First-principles data

Ba1 Li4 Mg1 Si2 (Pmm2), -3.6% biaxial strain in the (100) plane, other dimensions held | LDA (remark: doubtful: the average over energy may be far from the value at the Fermi level itself, and can even change the other way) | density of states within about 0.2 eV of the Fermi level 0.178 states/eV per atom
Mo1 N2 Zr1 (P-6m2), -0.5% biaxial strain in the (0001) plane | PBEsol | density of states within about 0.2 eV of the Fermi level 0.389 states/eV per atom | mean Fermi velocity 4.627 10⁵ m/s | energy relative to the unstrained cell 1.122 meV/atom | mean in-plane stress, positive in tension -2.907 GPa
TiMoN2 (P-3m1) | r²SCAN (remark: doubtful) | density of states within about 0.2 eV of the Fermi level 0.265 states/eV per atom
Hf4TaC5 (R-3m) | PBE | density of states within about 0.2 eV of the Fermi level 0.207 states/eV per atom
Cu6CSe (P-6m2), at 12 GPa | PBE | density of states within about 0.2 eV of the Fermi level 0.196 states/eV per atom
Cu2 Mg1 O4 Si1 (P-3m1), at 6 GPa | LDA (remark: doubtful) | density of states within about 0.2 eV of the Fermi level 0.283 states/eV per atom
B20 chromium monosilicide, +2% biaxial strain in the (001) plane | PBEsol | density of states within about 0.2 eV of the Fermi level 1.107 states/eV per atom | energy relative to the unstrained cell 12.62 meV/atom | mean in-plane stress, positive in tension 8.351 GPa
titanium disulfide (TiS2) (P63/mmc) | GFN1-xTB (tight binding) | density of states within about 0.2 eV of the Fermi level 0.431 states/eV per atom | energy relative to the Fd-3m structure 96.48 meV/atom